Computed values

Co diffusion in bulk fcc Ir; r2SCAN meta-GGA (remark: this method missed its lab check); energy of Co in the substitutional position above its ground-state configuration there: 0.00 eV; energy of substitutional Co paired with an Ir-site vacancy, relative to the lowest-energy Co state there: 1.66 eV
Co diffusion along the Σ13 (320)[001] symmetric tilt grain boundary in fcc Cu; DFT (PBEsol) (remark: the same calculation in r2SCAN missed its lab check); energy of Co in the substitutional position above its ground-state configuration there: 0.00 eV; energy of substitutional Co paired with an Cu-site vacancy, relative to the lowest-energy Co state there: 0.23 eV; ΔE of the Co interstitial or interstitialcy vs. the most stable Co configuration there: 0.27 eV
Co diffusion along the coincidence interface of Cu(111) with C-terminated 3C-SiC(-1-1-1), domain-matched at 13:9 surface unit cells, 13.9° twist, SiC carrying strains of -1.4% and -1.4%; RPBE (remark: the same calculation in r2SCAN missed its lab check; an idealized interface); energy of Co in the substitutional position above its ground-state configuration there: 0.00 eV; energy of substitutional Co paired with an Cu-site vacancy, relative to the lowest-energy Co state there: 0.44 eV